DFT results

With r²SCAN, we obtain for As_In (6-fold site) in In3Pd2 (P-3m1, No. 164) (1 in 18) a N(E) within ~0.4 eV of EF of 0.301 states/eV per atom.
Calculations on La4B2O3N2 (Cm, No. 8) with PBEsol+D3(BJ) yield a N(E) within ~0.4 eV of EF of 0.320 states/eV per atom.
Calculations on Va_Ge⁰ in SnYb2Ge2 (P4/mbm, No. 127) (30-atom cell) with HSE06 (remark: doubtful) yield a N(E) within ~0.4 eV of EF of 0.353 states/eV per atom.
Calculations on CrWNb2C2 (P4mm, No. 99) with MS1 yield a N(E) within ~0.4 eV of EF of 0.493 states/eV per atom.
With PBEsol, we obtain for AlV3O6 (Cm) a N(E) within ~0.4 eV of EF of 0.484 states/eV per atom, an electron spin polarization in an energy window around EF of 67.72 % and a maximum local spin moment of 1.773 μ_B.
Calculations on Bi substituting for As (next to 3 Pd and 6 Zr) in ZrPdAs (P31m) (1 in 9) with HSE06 (remark: doubtful: the average over energy may be far from the value at the Fermi level itself, and can even change the other way) yield a N(E) within ~0.4 eV of EF of 0.497 states/eV per atom.
Calculations on Va_Ir⁰ in PtIrBa2Ge (P4/nmm, No. 129) (30-atom cell) with HSE06 yield a N(E) within ~0.4 eV of EF of 0.335 states/eV per atom.
Calculations on Zr substituting for Nb (site 6 of 6) in Nb14PtSn (Cmmm) (7.14% Zr) with r2SCAN+rVV10 yield a N(E) within ~0.4 eV of EF of 1.001 states/eV per atom.
With PBEsol, we obtain for Zr_Ta in IrTaSi (Pnma, No. 62) (1 in 8) a N(E) within ~0.4 eV of EF of 0.355 states/eV per atom.
Calculations on NiPtMo6 (P4/mmm, No. 123) with HSE06 yield a N(E) within ~0.4 eV of EF of 0.665 states/eV per atom.
With LDA, we obtain for Zr_Ni⁰ in GaNi4Zr (F-43m, No. 216) (24-atom cell) a N(E) within ~0.4 eV of EF of 0.713 states/eV per atom.
With PBEsol, we obtain for PtRh2LaB (P4/mmm, No. 123) a N(E) within ~0.4 eV of EF of 0.236 states/eV per atom.